Computed values

A nearest-neighbor Zn(Ga)–Ga(As) pair in zinc-blende gallium arsenide [F-43m, no. 216] (charge 0, spin 1/2, about Cs symmetry, nucleus: As with 4 Ga at 2.45 to 2.46 Å, 8.03 Å from the atom with the most spin, mean of 2 alike) was studied in r2SCAN on HSE06 geometries (remark: probably depends on the cell's size; the isotropic part lacks core polarization; in a test radical the isotropic part was over 25% off the all-electron value), where its isotropic ⁷⁵As hyperfine coupling a equals 11.2 MHz and its axial ⁷⁵As hyperfine coupling b (A∥ = a + 2b) equals 9.00 MHz.